r2SCAN run on Ta₂Lu₃N₆ (I4/mmm, tetragonal) finished: net magnetization = 0.00 μB/atom
r2SCAN+U+rVV10 run on VCrICl₃ (C2/c, monoclinic) finished: net magnetization = 0.00 μB/atom
r2SCAN run on Cu2Si4O9 (C2) finished: net magnetization = 0.00 μB/atom
PBE run on Cs4FeO4 (P42/n) finished: net magnetization = 0.00 μB/atom
HSE06 run on Bi₂PtPdLa₂ (I4̄2d, tetragonal) finished: net magnetization = 0.00 μB/atom
r2SCAN+U+rVV10 run on MnClF (Pmn21) finished: net magnetization = 0.00 μB/atom
r2SCAN+U run on ZnZrF6 (R-3) finished: net magnetization = 0.00 μB/atom
r2SCAN run on Sn₂Pt₂Y (P2₁/m, monoclinic) finished: net magnetization = 0.00 μB/atom